{"formula": "Zr2TiSnS8", "sg": "P2/m", "case": "+0.75% uniaxial strain along [100]", "xc": "PBE+D3(BJ)", "average DOS within approximately ±0.4 eV of the Fermi level [states/eV per atom]": 0.129, "energy relative to the unstrained structure [meV/atom]": 0.397, "uniaxial tensile stress (negative in compression) [GPa]": 0.885}
{"formula": "TiHf₃O₈", "sg": "Pmm2", "xc": "DFT (PBEsol)", "remark": "doubtful", "me* [mₑ]": 3.33}
{"formula": "Al₃InZn₂O₈", "sg": "R3̄m", "case": "+2.4% [11̄00]/[0001] shear strain", "xc": "MACE-MPA-0 (machine-learned potential)", "energy relative to the unstrained structure [meV/atom]": 1.390, "τ_shear [GPa]": 1.744}
{"formula": "CdZr₂P₂", "sg": "P4mm", "case": "pressure: 10 GPa", "xc": "DFT (PBEsol)", "mean atomic volume [Å3/atom]": 21.4}
{"formula": "HfZr₂O₆", "sg": "P3̄m1", "xc": "DFT-LDA", "calculated Eg^dir [eV]": 3.547}
{"formula": "NaLiClBr", "sg": "R3m", "xc": "r2SCAN meta-GGA", "ε∞ (isotropic average)": 2.742}
{"formula": "SnRbF₃", "sg": "Pm3̄m", "xc": "DFT (PBE)", "me* [mₑ]": 0.40}
{"formula": "PbSnSi₁₄", "sg": "P4̄2m", "xc": "DFT (PBE)", "mean atomic volume [Å3/atom]": 22.4}
{"formula": "Al₄PtMn", "sg": "I422", "case": "fixed MnCuAl₄ cell", "xc": "optB88-vdW", "average DOS within approximately ±0.2 eV of the Fermi level [states/eV per atom]": 0.496, "largest on-site spin moment [μ_B]": 1.572}
{"formula": "CdZnSeTe", "sg": "P3m1", "case": "+2.25% biaxial strain in the (11-20) plane", "xc": "DFT (PBE)", "perpendicular strain ε⊥ along the (112̄0) normal [%]": -1.762}
{"formula": "TaMg₂ScO₆", "sg": "Fm3̄m", "xc": "DFT-LDA", "mean atomic volume [Å3/atom]": 12.2}
{"formula": "TaO₂F", "sg": "P4₂/mmc", "case": "biaxially strained by +3% in the (001) plane, cell otherwise fixed", "xc": "DFT (PBE)", "energy relative to the unstrained structure [meV/atom]": 36.02, "avg. in-plane stress (+ = tension) [GPa]": 11.94}
{"formula": "BAl7P8", "sg": "R3m", "xc": "DFT (PBEsol)", "theoretical density [g/cm3]": 2.394, "nearest-neighbor distance averaged over all atoms [Å]": 2.290, "lattice parameter along the a axis [Å]": 3.790, "lattice constant c [Å]": 74.84, "⟨dNN⟩ (B site, 4-fold coordination) [Å]": 2.193}
{"formula": "Sc2TaNbN4", "sg": "P3m1", "case": "+2.4% biaxial strain in the (11-20) plane, other dimensions held", "xc": "DFT (PBE)", "nearest-neighbor distance averaged over all atoms [Å]": 2.231, "smallest first-neighbour distance of scandium [Å]": 2.219, "maximum first-shell bond length around scandium [Å]": 2.325}
{"formula": "Sn₂NiCu₅", "sg": "Pm", "xc": "DFT (PBEsol)", "average DOS within approximately ±0.2 eV of the Fermi level [states/eV per atom]": 0.339}
{"formula": "TaSi₃C₄", "sg": "P3m1", "xc": "DFT (PBE)", "heat of formation [eV/atom]": -0.05}
{"formula": "Mo₂NbN₃", "sg": "P3̄m1", "xc": "DFT (PBEsol)", "mean atomic volume [Å3/atom]": 10.1}
{"formula": "CuScSTe", "sg": "Pmm2", "case": "uniaxially strained by -3% along [001]", "xc": "rSCAN", "mean atomic volume [Å3/atom]": 21.4}
{"formula": "NaSb", "sg": "P2₁/c", "case": "biaxially strained by -2.4% in the (100) plane, cell otherwise fixed", "xc": "r2SCAN+rVV10", "harmonic mean of the directional hole effective masses [mₑ]": 0.734}
{"formula": "Sc3Ga2AlN6", "sg": "Cm", "case": "at 12 GPa", "xc": "r2SCAN meta-GGA", "mean atomic volume [Å3/atom]": 11.5}
{"formula": "FeSe", "sg": "R3̄m", "case": "fixed MnSe cell", "xc": "DFT (PBE)", "magnetic moment per atom [Bohr magnetons per atom]": 0.00}
{"formula": "sulvanite-type VCu₃Te₄", "xc": "PBEsol+U", "mean atomic volume [Å3/atom]": 25.0}
{"formula": "CoFe₇", "sg": "Im3̄m", "case": "uniaxially strained by -1% along [110]", "xc": "MEAM (force field)", "energy relative to the unstrained structure [meV/atom]": 0.806, "uniaxial tensile stress (negative in compression) [GPa]": -2.193}
{"formula": "GaTi₆Sb", "sg": "P6̄m2", "case": "pressure: 7.5 GPa", "xc": "r2SCAN meta-GGA", "mean atomic volume [Å3/atom]": 16.1}